Calculated properties

rMS-RPBEl run on NbW3Se5Te3 (P1) finished: density of states within about 0.4 eV of the Fermi level = 0.437 states/eV per atom
AM05 run on rhombohedral nickel carbide, point defect Al(Ni), dopant: Al, 4.17% finished: density of states within about 0.4 eV of the Fermi level = 0.566 states/eV per atom
BEEF-vdW run on Ag7Cu (I4/mmm), neutral point defect O(i), cell size N_atoms = 32 finished: density of states within about 0.4 eV of the Fermi level = 0.273 states/eV per atom
HSE run on CuTe2Se2 (P-1), neutral Se-on-Te antisite, 30-atom cell finished: density of states within about 0.4 eV of the Fermi level = 0.300 states/eV per atom